With RPBE on r2SCAN geometries, we obtain for the recoil ejection of As from the surface of bare GaAs(110) surface (kick 25° from the outward normal at a random open azimuth to the As atom, which has 3 As-Ga bonds to the surface and is outermost, 1.35 nm² cell at 0 K) (remark: not checked against measurements) a frozen-atom removal energy (to take neutral As far away with every atom frozen) of 4.94 eV.
Calculations on Lu6Ni2Ga [Immm] (r2SCAN structure, axes a < b < c) with DFT-PBEsol yield a mean Fermi velocity of 2.09 ×10⁵ m/s.